Ba7Sr2Al6O18 in Pnnm, temperature: 600; Boltzmann equation in PET-MAD, on a structure that the potential relaxed and DFT didn't; average lattice thermal conductivity at 600 K from the Boltzmann transport equation with a machine-learned potential: 1.13 W/(m·K); largest principal value of the lattice thermal conductivity tensor at 600 K (machine learning interatomic potential, phonon BTE): 1.23 W/(m·K); lattice thermal conductivity along the least conductive direction at 600 K (BTE, machine-learned potential): 1.05 W/(m·K); κ_L anisotropy (max/min) at 600 K from the phonon BTE with an ML potential: 1.18; κ_L,avg (600 K, isotopically pure, BTE, MLIP): 1.13 W/(m·K); average phonon linewidth as a percentage of frequency at 600 K from a BTE calculation with a machine learning potential (MLP): 6.70 %
Ca3Ga2Si3O12 in Ia-3d, temperature: 600; Boltzmann equation in PET-MAD, on a structure that the potential relaxed and DFT didn't; average lattice thermal conductivity at 600 K from the Boltzmann transport equation with a machine-learned potential: 4.38 W/(m·K); largest principal value of the lattice thermal conductivity tensor at 600 K (machine learning interatomic potential, phonon BTE): 4.38 W/(m·K); lattice thermal conductivity along the least conductive direction at 600 K (BTE, machine-learned potential): 4.38 W/(m·K); κ_L anisotropy (max/min) at 600 K from the phonon BTE with an ML potential: 1.00; κ_L,avg (600 K, isotopically pure, BTE, MLIP): 4.39 W/(m·K); average phonon linewidth as a percentage of frequency at 600 K from a BTE calculation with a machine learning potential (MLP): 2.52 %
rhombohedral LaAlO3, temperature: 600; Boltzmann equation in PET-MAD, on a structure that the potential relaxed and DFT didn't; average lattice thermal conductivity at 600 K from the Boltzmann transport equation with a machine-learned potential: 6.42 W/(m·K); largest principal value of the lattice thermal conductivity tensor at 600 K (machine learning interatomic potential, phonon BTE): 6.90 W/(m·K); lattice thermal conductivity along the least conductive direction at 600 K (BTE, machine-learned potential): 6.18 W/(m·K); κ_L anisotropy (max/min) at 600 K from the phonon BTE with an ML potential: 1.12; κ_L,avg (600 K, isotopically pure, BTE, MLIP): 6.43 W/(m·K); average phonon linewidth as a percentage of frequency at 600 K from a BTE calculation with a machine learning potential (MLP): 4.60 %
YAG (Y3Al5O12) in Ia-3d, temperature: 600; Boltzmann equation in PET-MAD, on a structure that the potential relaxed and DFT didn't; average lattice thermal conductivity at 600 K from the Boltzmann transport equation with a machine-learned potential: 5.19 W/(m·K); largest principal value of the lattice thermal conductivity tensor at 600 K (machine learning interatomic potential, phonon BTE): 5.19 W/(m·K); lattice thermal conductivity along the least conductive direction at 600 K (BTE, machine-learned potential): 5.19 W/(m·K); κ_L anisotropy (max/min) at 600 K from the phonon BTE with an ML potential: 1.00; κ_L,avg (600 K, isotopically pure, BTE, MLIP): 5.19 W/(m·K); average phonon linewidth as a percentage of frequency at 600 K from a BTE calculation with a machine learning potential (MLP): 2.76 %
CrFe3Si4 in R3, temperature: 600; Boltzmann equation in PET-OMat, on a structure that the potential relaxed and DFT didn't (remark: without scattering by electrons or spins; metallic, and in good metals electrons carry most of the heat; the lattice part leaves out scattering by electrons, so may be too high); average lattice thermal conductivity at 600 K from the Boltzmann transport equation with a machine-learned potential: 6.26 W/(m·K); largest principal value of the lattice thermal conductivity tensor at 600 K (machine learning interatomic potential, phonon BTE): 6.32 W/(m·K); lattice thermal conductivity along the least conductive direction at 600 K (BTE, machine-learned potential): 6.23 W/(m·K); κ_L anisotropy (max/min) at 600 K from the phonon BTE with an ML potential: 1.01; κ_L,avg (600 K, isotopically pure, BTE, MLIP): 6.29 W/(m·K); κ_L along a at 600 K (MLIP, BTE): 6.23 W/(m·K)